crystal & symmetry & system & theory & remark & result \\
\hline
monoclinic HfO2 & P21/c & P on Hf's site, net spin 0 μB at charge +1 and 1 μB at charge 0, in a metastable form at charge 0 & DD-r2SCAN & one charge is never the lowest (negative U) & (0/+) CTL above the VBM 5.64 eV; (0/+) CTL below the CBM 0.94 eV \\
2H-WS2 & - & Ru interstitial (Ru(i)) & HSE06 & a lower state may be missing; less sure for a partly filled d or f shell; this method missed its lab check & (−/0) CTL above the VBM 0.96 eV; (−/0) CTL below the CBM 0.63 eV \\
wurtzite GaN & P63mc, hexagonal & W interstitial (W(i)), N↑ − N↓ equivalent to 0 μB at q = +4 and 1 μB at q = +3, higher-lying local minimum at q = +3 & DD-r2SCAN & - & (3+/4+) CTL above the VBM 1.55 eV; (3+/4+) CTL below the CBM 2.14 eV \\
Y on Mo's site in free-standing monolayer 2H-MoSe2 & - & - & HSE06 & such values missed their lab check & (2−/−) CTL above the VBM 1.75 eV; (2−/−) CTL below the CBM 0.23 eV; (-1/-2) transition level referenced to vacuum -3.97 eV \\